crystal & symmetry & case & method & remark & result \\
\hline
zinc-blende GeSi & F-43m & Fe on Ge's site & HSE06 & this method missed its lab check on levels & E_ZPL (hole capture, initial charge -1) 0.65 eV; relaxation energy for hole capture in charge state -1 0.07 eV; luminescence peak if a centre of charge -1 captures a hole radiatively 0.58 eV; FWHM at room temperature of the luminescence from hole capture by a centre of charge -1 0.14 eV \\
2H-MoS2 & P63/mmc & germanium replacing molybdenum & DD-RSH-CAM & - & E_ZPL (hole capture, initial charge -2) 0.83 eV; relaxation energy for hole capture in charge state -2 0.05 eV; luminescence peak if a centre of charge -2 captures a hole radiatively 0.79 eV; FWHM at room temperature of the luminescence from hole capture by a centre of charge -2 0.11 eV \\
orthorhombic Si2CN4 & Aea2 & aluminum replacing carbon & HSE06 & not checked against measurements & zero-phonon transition energy for electron capture by the q = 0 defect 3.64 eV; dFC (electron capture, initial charge state 0) 1.05 eV; avg. phonon energy (e⁻ capture at q = 0) 82 meV; classical activation energy for non-radiative electron capture by a centre of charge 0 1.61 eV; PL band maximum ħω_max for radiative capture of a CBM electron in charge state 0 2.60 eV; PL FWHM (300 K, electron capture, initial charge 0) 0.72 eV \\
2H-MoTe2 & P63/mmc & boron replacing tellurium & HSE06 & - & zero-phonon transition energy for electron capture by the q = 0 defect 0.85 eV; dFC (electron capture, initial charge state 0) 0.13 eV; avg. phonon energy (e⁻ capture at q = 0) 44 meV; HR factor S, lower limit (e⁻ capture, charge state 0) 2.9; classical activation energy for non-radiative electron capture by a centre of charge 0 1.04 eV; PL band maximum ħω_max for radiative capture of a CBM electron in charge state 0 0.73 eV \\
AlAs & - & tantalum interstitial & r2SCAN with HSE06 band edges & a lower state may be missing & E_ZPL (hole capture, initial charge +1) 1.12 eV; relaxation energy for hole capture in charge state +1 0.22 eV; average phonon energy for hole capture in charge state +1 38 meV; lower bound on the electron–phonon coupling strength (Huang–Rhys S) for hole capture at defect charge +1 5.8; classical NMP hole-capture barrier (initial charge state +1) 0.92 eV; FWHM at room temperature of the luminescence from hole capture by a centre of charge +1 0.27 eV \\
3C-SiC & F-43m & Cr on C's site & r2SCAN with HSE06 band edges & this method missed its lab check on levels & zero-phonon transition energy for electron capture by the q = +2 defect 1.47 eV; dFC (electron capture, initial charge state +2) 0.39 eV; avg. phonon energy (e⁻ capture at q = +2) 68 meV; HR factor S, lower limit (e⁻ capture, charge state +2) 5.7; classical activation energy for non-radiative electron capture by a centre of charge +2 0.75 eV; PL FWHM (300 K, electron capture, initial charge +2) 0.41 eV \\
C & Fd-3m & Li on C's site & DD-RSH-CAM & - & zero-phonon transition energy for electron capture by the q = 0 defect 2.97 eV; dFC (electron capture, initial charge state 0) 0.17 eV; avg. phonon energy (e⁻ capture at q = 0) 126 meV; HR factor S, lower limit (e⁻ capture, charge state 0) 1.3; classical activation energy for non-radiative electron capture by a centre of charge 0 11.60 eV; PL band maximum ħω_max for radiative capture of a CBM electron in charge state 0 2.80 eV \\
B-Nb2O5 & C2/c & chromium replacing niobium & DD-RSH-CAM & this method missed its lab check on levels & zero-phonon transition energy for electron capture by the q = -1 defect 2.61 eV; dFC (electron capture, initial charge state -1) 1.87 eV; avg. phonon energy (e⁻ capture at q = -1) 47 meV; HR factor S, lower limit (e⁻ capture, charge state -1) 40.2; classical activation energy for non-radiative electron capture by a centre of charge -1 0.07 eV \\
tetragonal BaTiO3 & P4mm & Ni on Ti's site & r2SCAN with HSE06 band edges & the perfect host is probably unstable at 0 K; this method missed its lab check on levels & zero-phonon transition energy for electron capture by the q = 0 defect 2.31 eV; dFC (electron capture, initial charge state 0) 1.20 eV; avg. phonon energy (e⁻ capture at q = 0) 60 meV; HR factor S, lower limit (e⁻ capture, charge state 0) 20.0; classical activation energy for non-radiative electron capture by a centre of charge 0 0.26 eV; PL FWHM (300 K, electron capture, initial charge 0) 0.70 eV \\
t-ZrO2 & - & nickel interstitial & r2SCAN with HSE06 band edges & a lower state may be missing & E_ZPL (hole capture, initial charge +1) 3.47 eV; relaxation energy for hole capture in charge state +1 1.25 eV; average phonon energy for hole capture in charge state +1 51 meV; lower bound on the electron–phonon coupling strength (Huang–Rhys S) for hole capture at defect charge +1 24.7; classical NMP hole-capture barrier (initial charge state +1) 0.98 eV; FWHM at room temperature of the luminescence from hole capture by a centre of charge +1 0.68 eV \\
LiNbO3-type TaLiO3 & - & fluorine replacing oxygen & DD-RSH-CAM & this method missed its lab check on levels & E_ZPL (hole capture, initial charge 0) 5.94 eV; relaxation energy for hole capture in charge state 0 1.04 eV; average phonon energy for hole capture in charge state 0 95 meV; lower bound on the electron–phonon coupling strength (Huang–Rhys S) for hole capture at defect charge 0 11.0; classical NMP hole-capture barrier (initial charge state 0) 5.74 eV; luminescence peak if a centre of charge 0 captures a hole radiatively 4.89 eV \\
cubic BP & - & ruthenium replacing boron & HSE06 & - & E_ZPL (hole capture, initial charge 0) 1.16 eV; relaxation energy for hole capture in charge state 0 0.33 eV; average phonon energy for hole capture in charge state 0 46 meV; lower bound on the electron–phonon coupling strength (Huang–Rhys S) for hole capture at defect charge 0 7.2; classical NMP hole-capture barrier (initial charge state 0) 0.52 eV; luminescence peak if a centre of charge 0 captures a hole radiatively 0.83 eV \\
beta-Ga2O3 & C2/m & beryllium replacing gallium, 4i Wyckoff site, 4 O neighbours, mean distance 1.85 Å & r2SCAN with HSE06 band edges + a polaron self-interaction correction & this method missed its lab check on levels & zero-phonon transition energy for electron capture by the q = 0 defect 2.60 eV; dFC (electron capture, initial charge state 0) 1.19 eV; avg. phonon energy (e⁻ capture at q = 0) 61 meV; HR factor S, lower limit (e⁻ capture, charge state 0) 19.5; classical activation energy for non-radiative electron capture by a centre of charge 0 0.41 eV; PL FWHM (300 K, electron capture, initial charge 0) 0.70 eV \\
tungstenite (WS2) & P63/mmc & strontium replacing tungsten & HSE06 & not converged with the cell's size; a lower state may be missing & E_ZPL (hole capture, initial charge -2) 0.85 eV; relaxation energy for hole capture in charge state -2 0.06 eV; luminescence peak if a centre of charge -2 captures a hole radiatively 0.79 eV; FWHM at room temperature of the luminescence from hole capture by a centre of charge -2 0.13 eV \\
monoclinic As2Se3 & P21/c & interstitial W & DD-RSH-CAM & a lower state may be missing; this method missed its lab check on levels & zero-phonon transition energy for electron capture by the q = +1 defect 1.16 eV; dFC (electron capture, initial charge state +1) 0.16 eV; avg. phonon energy (e⁻ capture at q = +1) 19 meV; HR factor S, lower limit (e⁻ capture, charge state +1) 8.3; classical activation energy for non-radiative electron capture by a centre of charge +1 1.61 eV; PL band maximum ħω_max for radiative capture of a CBM electron in charge state +1 1.00 eV \\
rutile MgF2 & P42/mnm & arsenic interstitial & HSE06 & a lower state may be missing; this method missed its lab check on levels & zero-phonon transition energy for electron capture by the q = +2 defect 4.89 eV; dFC (electron capture, initial charge state +2) 2.11 eV; avg. phonon energy (e⁻ capture at q = +2) 51 meV; HR factor S, lower limit (e⁻ capture, charge state +2) 41.2; classical activation energy for non-radiative electron capture by a centre of charge +2 0.91 eV; PL band maximum ħω_max for radiative capture of a CBM electron in charge state +2 2.78 eV \\